At the DFT-PBEsol level, Mg at the [1-210](20-21) STGB in hcp Ru (tilt axis [1-210], boundary plane (20-21)) (1 solute atom per 0.72 nm²) (remark: only its sign in r2SCAN was checked against measurements) shows a change in Griffith work of interfacial separation per solute atom (Rice-Wang, negative if embrittling), solute at the energetically preferred site on either fracture surface of -1.23 eV.
According to DD-r2SCAN, Y-site Sn (SnY) in bixbyite yttrium sesquioxide (Y site surrounded by 6 O atoms averaging 2.28 Å away, m<sub>tot</sub>(q = 0) = 1 μB, m<sub>tot</sub>(q = -1) = 0 μB) (remark: one charge is never the lowest (negative U)) has a mass-weighted atomic displacement between the relaxed 0 and -1 charge states of 2.75 amu^½ Å and a largest single-atom relaxation between charge states 0 and -1 of 0.30 angstrom.
According to DFT-HSE06, Ga-site Os (OsGa) in gallium mononitride (charge +3, spin 1, about C3v symmetry, nucleus: Ga with 4 N at 1.91 to 2.09 Å, 3.24 Å from the atom with the most spin, mean of 3 alike) (remark: the isotropic part lacks core polarization) has an A<sub>iso</sub>(⁶⁹Ga) of 19.9 MHz and a dipolar hyperfine coupling T(⁶⁹Ga) (A∥ = A<sub>iso</sub> + 2T) of 4.02 MHz.
At the LAK on r2SCAN geometries level, an O atom (bonded to 2 In and 1 Ga; 3.77 Å from the defect) at interstitial H (charge +1; as a hydroxyl; nearest metals Ga at 2.5 Å, In at 2.7 Å, Zn at 2.8 Å, Ga at 3.1 Å and In at 3.1 Å) in amorphous InGaZnO_x (In/Ga/Zn molar ratio 3/2/1) (remark: such values missed their lab check; a learned potential made the glass; includes a lasting rearrangement of the glass) shows a ¹⁷O quadrupole coupling C_Q (eQV_zz/h) of -3.49 MHz.
According to DFT-HSE06, H-decorated O vacancy near the interface of amorphous La<sub>2</sub>O<sub>3</sub> on amorphous SiO<sub>2</sub> (d<sub>int</sub> = 0.3 Å (in a-SiO<sub>2</sub>, from interface #1)) (remark: one site in one model; its depth differs with its charge) has a spin-only total magnetic moment of the supercell, charge state -1 of 0.00 μB, a length of the shortest bond formed by the H atom, with Si, charge state -1 of 1.551 angstrom and an intrinsic atomic orbital charge, H atom, q = -1 of -0.17 e.
According to ωB97X-D3(BJ), the gas-phase transition state leading from Ru(C<sub>6</sub>H<sub>6</sub>) and HBr to the oxidative-addition product RuH(C<sub>6</sub>H<sub>6</sub>)Br (singlet reaction channel) (remark: spin-contaminated) has a magnitude of the imaginary wavenumber of 522 cm⁻¹, a Σq_Hirshfeld (atoms of reactant 1) of -0.13 e and a magnitude of the fragment spin population of reactant 1 of 0.01.
According to DFT-HSE06, an O vacancy with added F near the interface of orthorhombic Hf<sub>0.5</sub>Zr<sub>0.5</sub>O<sub>2</sub>(100) on amorphous Al<sub>2</sub>O<sub>3</sub> (d<sub>int</sub> = 0.0 Å (in a-Al<sub>2</sub>O<sub>3</sub>, from interface #1)) (remark: one site in one model) has a spin-only total magnetic moment of the supercell, charge state 0 of 1 μB, a length of the shortest bond formed by the F atom, with Al, charge state 0 of 1.949 angstrom, an intrinsic atomic orbital charge, F atom, q = 0 of -0.49 e and a Hirshfeld spin on the main spin-bearing atom, Zr, q = 0 of 0.39 μB.
According to ωB97X-D3(BJ), the homogeneous gas-phase ligand metathesis Si(OCH<sub>3</sub>)<sub>4</sub> + SiH<sub>3</sub>N(CH<sub>3</sub>)<sub>2</sub> → Si(N(CH<sub>3</sub>)<sub>2</sub>)(OCH<sub>3</sub>)<sub>3</sub> + SiH<sub>3</sub>OCH<sub>3</sub> has a TS entropy at 298 K and 1 bar relative to separated reactants (singlet pathway, step 1 of 2) of -239.7 J/(mol K) and a change in zero-point energy from the free reactants to the transition state of step 1 of 2 on the singlet surface of 13.4 kJ/mol.
At the TASK on r2SCAN geometries level, germanium (space group Fd-3m) with a substitutional vanadium concentration of 1.4×10²¹ atoms/cm³ (3.12 at.%) (regularly spaced neutral dopants, constrained to the pristine r2SCAN cell, no SO coupling, CBM assigned to the L point) (remark: the same calculation in HSE06 missed its lab check; the band edge that is followed isn't the host's outermost in this method) shows a theoretical ΔE<sub>g</sub> (undoped host, same hole density, jellium background) of 0.017 eV.
According to DFT-HSE06, a near-interface carbon interstitial in SiO<sub>2</sub>/4H-SiC(11-20) (1.3 Å into the amorphous SiO2 from interface 2, bonded to 1 C + 1 H + 1 O + 1 Si at charge +2, bonded to 1 O + 2 Si at charge -2) (remark: one site in one model; one charge is only metastable; includes a wider rearrangement of the stack; this method missed its lab check) has a vertical charge transition level (charge -2 to -1) above the valence-band maximum of 4H-SiC of 3.00 eV, a Franck-Condon shift in the final state of the -2 → -1 charge transition of 0.82 eV and a ΔQ between the relaxed geometries of charge states -1 and -2 of 1.5 amu^½ Å.
According to PBE0-D3(BJ)/SMD//B3LYP-D4, H<sub>3</sub>PO<sub>4</sub>-mediated Ga–P bond scission in the GaP model cluster Ga(OH)<sub>2</sub>(H<sub>2</sub>O)-PH<sub>2</sub> in water (6 extra explicit H2O, [etchant] = 1 M, incoming ligand coordinates to the metal first) (remark: this method missed its lab check; includes the metal's uptake of water; the metal may hold too few waters) has a ΔG<sub>RC</sub> relative to isolated reactants (T = 25 °C) of -30.3 kJ/mol, a G(TS1) − G(separated reactants) for Ga–O formation at 25 °C of 3.3 kJ/mol, a free energy of intermediate 1 (bond not yet cleaved, new ligand other than water bound to the metal) at 25 °C with respect to the separated reactants of -36.1 kJ/mol, a ΔG‡(TS2, H transfer) measured from the separated reactants at 25 °C of 19.7 kJ/mol, a Gibbs free energy change at 25 °C from the separated reactants to the second intermediate, with the bond intact and a new non-water ligand on the metal center of -13.8 kJ/mol and a Gibbs free energy of the product complex relative to the separated reactants at 25 °C of -24.7 kJ/mol.
According to TASK on r2SCAN geometries, Zn<sub>2</sub>SnO<sub>4</sub> (P<sub>4122</sub>) with In at 1.5×10²¹ cm⁻³ on 6.25% of Zn sites (neutral dopant in a periodic supercell, site coordinated by 6 O, undoped r2SCAN lattice parameters, site symmetry 2, without SOC) (remark: the same calculation in HSE06 missed its lab check; another form is close in energy, and other methods may prefer it) has an E<sub>F</sub> − E<sub>V</sub> of 4.086 eV, an increase in the optical gap ΔE<sub>g</sub>,opt of 1.192 eV, an optical (conductivity) effective mass of electrons of 0.482 m₀ and an unscreened plasma energy ħω_p of 2.10 eV.